MoSeTe, two-dimensional structure, bilayer, one layer rotated by 180°, Se directly above Mo by PBE+D3(BJ) (remark: doubtful) → electron affinity 3.42 eV
InTe, two-dimensional structure by RPBE+D3(BJ) → electron affinity 3.72 eV
WS2, two-dimensional structure, parallel bilayer, S-on-S stacking by PBE+D3(BJ) → electron affinity 3.85 eV
SnSSe, two-dimensional structure by optB86b-vdW (remark: doubtful) → electron affinity 5.24 eV